Task: estimate the ωB97X-D3(BJ) result for the vapor-phase oxidative addition (OA) step RhCl3 + PH3 → RhH(PH2)Cl3 (remark: a ground state's spin is unsure).
Answer: net charge on the Rh atom in reactant 1 by Hirshfeld partitioning 0.47 e